PbMnBr4 in P2/m, No. 10 by rVV10 (remark: without LO-TO splitting) -> highest-frequency Γ mode without LO–TO splitting 168 cm^-1
Ti4IrCu in P4/mmm, No. 123 by SevenNet-l3i5 (machine-learned potential) (remark: without LO-TO splitting) -> highest-frequency Γ mode without LO–TO splitting 297 cm^-1